Within the Boltzmann equation for a metal (on r²SCAN's electron-phonon coupling, with PBEsol's spin-orbit correction), Cu1 Sb1 Se1 in Pmn2_1 is found to have an electron mean free path λ at 300 K (r2SCAN, with any SOC correction) of 4.8 nm, a phonon contribution to the electrical resistivity at 300 K at the r2SCAN level, with any spin-orbit coupling (SOC) correction included of 51.66 micro-ohm cm, a r2SCAN resistivity of a square wire of width 8 nm at 300 K, including any spin-orbit correction of 56.0 micro-ohm cm, a Drude relaxation time at 300 K (r2SCAN, with any spin-orbit correction) of 6.4 fs, a r2SCAN electrical resistivity anisotropy ratio (max/min, including any SOC correction) of 2.19 and a phonon-limited resistivity at 300 K along the most conductive direction (r2SCAN, with any spin-orbit correction) of 42.28 micro-ohm cm.
Within phonons alone in r²SCAN, at 300 K, FeB-type ZrSi is found to have an electron mean free path λ at 300 K (r2SCAN, with any SOC correction) of 17.1 nm and a phonon contribution to the electrical resistivity at 300 K at the r2SCAN level, with any spin-orbit coupling (SOC) correction included of 19.72 micro-ohm cm.
Within phonons alone in r²SCAN, at 300 K, As2 Ca1 Pd4 in P4_2/mnm is found to have an electron mean free path λ at 300 K (r2SCAN, with any SOC correction) of 4.4 nm and a phonon contribution to the electrical resistivity at 300 K at the r2SCAN level, with any spin-orbit coupling (SOC) correction included of 44.19 micro-ohm cm.
B1 Ru1 in P6_3/mmc was studied in phonons alone in r²SCAN, at 300 K, where its electron mean free path λ at 300 K (r2SCAN, with any SOC correction) equals 2.7 nm and its phonon contribution to the electrical resistivity at 300 K at the r2SCAN level, with any spin-orbit coupling (SOC) correction included equals 23.34 micro-ohm cm.
Al1 Cr8 Ta3 in P3m1 was studied in the Boltzmann equation for a metal (on r²SCAN's electron-phonon coupling, with PBEsol's spin-orbit correction), where its electron mean free path λ at 300 K (r2SCAN, with any SOC correction) equals 5.2 nm, its resistivity due to electron-phonon scattering at 300 K equals 44.47 micro-ohm cm, its r2SCAN resistivity of a square wire of width 8 nm at 300 K, including any spin-orbit correction equals 59.0 micro-ohm cm, its Drude relaxation time at 300 K (r2SCAN, with any spin-orbit correction) equals 13.8 fs, its r2SCAN electrical resistivity anisotropy ratio (max/min, including any SOC correction) equals 1.66 and its phonon-limited resistivity at 300 K along the most conductive direction (r2SCAN, with any spin-orbit correction) equals 38.55 micro-ohm cm.
Sc4As3Se in Cmmm was studied in phonons alone in r²SCAN, at 300 K, where its electron mean free path λ at 300 K (r2SCAN, with any SOC correction) equals 14.3 nm and its resistivity due to electron-phonon scattering at 300 K equals 16.48 micro-ohm cm.
Within the Boltzmann equation for a metal (on r²SCAN's electron-phonon coupling, with PBEsol's spin-orbit correction), Sb3 Sc4 Te1 in Cmmm is found to have an electron mean free path λ at 300 K (r2SCAN, with any SOC correction) of 13.2 nm, a resistivity due to electron-phonon scattering at 300 K of 20.18 micro-ohm cm, a r2SCAN resistivity of a square wire of width 8 nm at 300 K, including any spin-orbit correction of 36.4 micro-ohm cm, a Drude relaxation time at 300 K (r2SCAN, with any spin-orbit correction) of 20.9 fs, a r2SCAN electrical resistivity anisotropy ratio (max/min, including any SOC correction) of 1.03 and a phonon-limited resistivity at 300 K along the most conductive direction (r2SCAN, with any spin-orbit correction) of 19.85 micro-ohm cm.
Within phonons alone in r²SCAN, at 300 K, B8 O3 Sc7 in P-6m2 is found to have an electron mean free path λ at 300 K (r2SCAN, with any SOC correction) of 11.2 nm and a resistivity due to electron-phonon scattering at 300 K of 23.89 micro-ohm cm.
Within phonons alone in r²SCAN, at 300 K, YSc2O4 in Cmcm is found to have an electron mean free path λ at 300 K (r2SCAN, with any SOC correction) of 5.7 nm and a phonon contribution to the electrical resistivity at 300 K at the r2SCAN level, with any spin-orbit coupling (SOC) correction included of 56.85 micro-ohm cm.
MoN in P63/mmc was studied in phonons alone in r²SCAN, at 300 K, where its electron mean free path λ at 300 K (r2SCAN, with any SOC correction) equals 4.5 nm and its phonon contribution to the electrical resistivity at 300 K at the r2SCAN level, with any spin-orbit coupling (SOC) correction included equals 18.77 micro-ohm cm.
C2 Sc1 V1 in Pnma was studied in phonons alone in r²SCAN, at 300 K, where its electron mean free path λ at 300 K (r2SCAN, with any SOC correction) equals 5.9 nm and its resistivity due to electron-phonon scattering at 300 K equals 39.46 micro-ohm cm.
Within phonons alone in r²SCAN, at 300 K, As3 S1 Sc4 in Cmmm is found to have an electron mean free path λ at 300 K (r2SCAN, with any SOC correction) of 13.9 nm and a resistivity due to electron-phonon scattering at 300 K of 16.65 micro-ohm cm.
Within the Boltzmann equation for a metal (on r²SCAN's electron-phonon coupling, with PBEsol's spin-orbit correction), As1 Sc5 Te5 in C2/m is found to have an electron mean free path λ at 300 K (r2SCAN, with any SOC correction) of 6.7 nm, a phonon contribution to the electrical resistivity at 300 K at the r2SCAN level, with any spin-orbit coupling (SOC) correction included of 40.32 micro-ohm cm, a r2SCAN resistivity of a square wire of width 8 nm at 300 K, including any spin-orbit correction of 54.4 micro-ohm cm, a Drude relaxation time at 300 K (r2SCAN, with any spin-orbit correction) of 13.7 fs, a ratio of the largest to the smallest principal resistivity of 1.34 and an electrical resistivity due to phonon scattering at 300 K along the least resistive direction of 35.86 micro-ohm cm.
Hf1 Mg2 Zr2 in I4/mmm was studied in the Boltzmann equation for a metal (on r²SCAN's electron-phonon coupling, with PBEsol's spin-orbit correction), where its electron mean free path λ at 300 K (r2SCAN, with any SOC correction) equals 6.9 nm, its phonon contribution to the electrical resistivity at 300 K at the r2SCAN level, with any spin-orbit coupling (SOC) correction included equals 29.61 micro-ohm cm, its r2SCAN resistivity of a square wire of width 8 nm at 300 K, including any spin-orbit correction equals 36.1 micro-ohm cm, its Drude relaxation time at 300 K (r2SCAN, with any spin-orbit correction) equals 11.8 fs, its ratio of the largest to the smallest principal resistivity equals 2.14 and its electrical resistivity due to phonon scattering at 300 K along the least resistive direction equals 24.35 micro-ohm cm.